DFT results

[DFT-LDA] Zr6CN5 (P-31m, no. 162), on the lattice of Nb6CN5: near-Fermi-level density of states (DOS, window half-width ≈ 0.4 eV) = 0.278 states/eV per atom
[r²SCAN] Ta2Nb4Mo5W (Cm, no. 8): near-Fermi-level density of states (DOS, window half-width ≈ 0.4 eV) = 0.723 states/eV per atom, highest Γ-point phonon frequency of the simulation cell = 266.0 1/cm, enthalpy of mixing ΔH_mix from the P2/m end members TaNb2Mo3 and TaNb2W3 = -0.066 meV per atom
[r²SCAN] HfTaPdSb3 (I212121, no. 24): near-Fermi-level density of states (DOS, window half-width ≈ 0.4 eV) = 0.530 states/eV per atom, highest Γ-point phonon frequency of the simulation cell = 198.8 1/cm
[rev-vdW-DF2] HfTaIn4 (P4/mmm, no. 123): near-Fermi-level density of states (DOS, window half-width ≈ 0.4 eV) = 0.503 states/eV per atom
[rMS-RPBEl] Ti4NbVSi4 (P4/m, no. 83): near-Fermi-level density of states (DOS, window half-width ≈ 0.4 eV) = 0.559 states/eV per atom
[DFT-LDA] Ti2Pd (Fmmm, no. 69): near-Fermi-level density of states (DOS, window half-width ≈ 0.4 eV) = 0.808 states/eV per atom
[GGA-PBEsol] Ti6TaAlC4 (P-6m2, no. 187): near-Fermi-level density of states (DOS, window half-width ≈ 0.4 eV) = 0.466 states/eV per atom
[DFT-LDA] TaNb6VSe4 (I4mm, no. 107): near-Fermi-level density of states (DOS, window half-width ≈ 0.4 eV) = 0.624 states/eV per atom
[r²SCAN] La6Zn4AlGa (I4/mmm, no. 139): near-Fermi-level density of states (DOS, window half-width ≈ 0.4 eV) = 0.870 states/eV per atom
[HSE12s] Zr4SnGe (Imma, no. 74): near-Fermi-level density of states (DOS, window half-width ≈ 0.4 eV) = 0.646 states/eV per atom, enthalpy of mixing ΔH_mix from the P4/nmm end members Zr2Ge and Zr2Sn = 27.49 meV per atom
[optB88-vdW] AgAu3Al4 (I4mm, no. 107): near-Fermi-level density of states (DOS, window half-width ≈ 0.4 eV) = 0.274 states/eV per atom
[DFT-LDA] AlTaSe4 (P2/c, no. 13): near-Fermi-level density of states (DOS, window half-width ≈ 0.4 eV) = 0.269 states/eV per atom
[HSEsol] Ir2Cu2Pd (C2/m): near-Fermi-level density of states (DOS, window half-width ≈ 0.4 eV) = 0.528 states/eV per atom, highest Γ-point phonon frequency of the simulation cell = 261.5 1/cm
[PBEsol+SOC] Pt2Cu3Ni3 (Fmmm, no. 69): near-Fermi-level density of states (DOS, window half-width ≈ 0.4 eV) = 1.349 states/eV per atom, largest on-site spin moment = 0.369 Bohr magnetons, maximum magnitude of the site-projected orbital moment = 0.035 Bohr magnetons
[HSE] NbSnO4 (P213, no. 198): near-Fermi-level density of states (DOS, window half-width ≈ 0.4 eV) = 0.148 states/eV per atom
[rev-vdW-DF2] TaRuNiCu (P-1): near-Fermi-level density of states (DOS, window half-width ≈ 0.4 eV) = 0.357 states/eV per atom
[r²SCAN] Ti3RuZnCd (I4/mmm, no. 139): near-Fermi-level density of states (DOS, window half-width ≈ 0.4 eV) = 0.717 states/eV per atom, G_H = 58.99 GPa, VRH-averaged elastic modulus E = 155.0 GPa, highest Γ-point phonon frequency of the simulation cell = 298.0 1/cm, enthalpy of mixing ΔH_mix from the P4/mmm end members Ti3RuZn2 and Ti3RuCd2 = 44.51 meV per atom, Voigt-Reuss-Hill Poisson ratio ν_VRH = 0.314
[DFT-LDA] AgSe (C2/m, no. 12) (remark: doubtful: it relaxed to a cell whose proportions differ from the given one's by over 8%): near-Fermi-level density of states (DOS, window half-width ≈ 0.4 eV) = 0.493 states/eV per atom
[GGA-PBEsol] MnRu2Al (R-3m, no. 166): near-Fermi-level density of states (DOS, window half-width ≈ 0.4 eV) = 0.446 states/eV per atom, largest on-site spin moment = 2.460 Bohr magnetons
[r²SCAN] Nb3Mo2WB6 (C2, no. 5): near-Fermi-level density of states (DOS, window half-width ≈ 0.4 eV) = 0.346 states/eV per atom
[r²SCAN] SrRu2Ge2 (I4/mmm): near-Fermi-level density of states (DOS, window half-width ≈ 0.4 eV) = 0.451 states/eV per atom
[BEEF-vdW] NbW4Mo (P-1): near-Fermi-level density of states (DOS, window half-width ≈ 0.4 eV) = 0.435 states/eV per atom
[r²SCAN+SOC] TaRh3 (R-3m, no. 166): near-Fermi-level density of states (DOS, window half-width ≈ 0.4 eV) = 0.548 states/eV per atom
[OFR2] MnCoPtAu (Pmmm, no. 47) (remark: not the ground state): near-Fermi-level density of states (DOS, window half-width ≈ 0.4 eV) = 0.662 states/eV per atom, largest on-site spin moment = 3.980 Bohr magnetons